Simulation summary

Q: What does HSE give for Ru3Zr3Ge2Si (P-62m)?
A: The density of electronic states g(E) within roughly 0.4 eV on either side of the Fermi level is 0.334 states/eV per atom.